compound  space group  functional  unscreened plasma frequency [eV]  root-mean-square Fermi velocity [×10⁵ m/s]  ρλ [×10⁻¹⁶ Ω m²]  minimum plasma energy ħω_p [eV]  maximum plasma energy ħω_p [eV]  ρλ product along the best axis [×10⁻¹⁶ Ω m²]
Nb2Ni2Rh  P4/mbm  r²SCAN  3.40  3.98  17.4  2.90  4.22  11.0